Computed values

crystal; space group; functional; remark; hole mass (harmonic mean over directions) [m_e]
V2CuScO7; C2; r²SCAN; doubtful; 3.506